Simulation summary

Calculations on TeSePtS6 in Cm, No. 8 with r2SCAN+D3(BJ) (remark: doubtful: the cell and its end members may not have kept one structure) yield an energy of mixing from Te2PtS6 and Se2PtS6 in the C2/m structure of 13.70 meV/atom.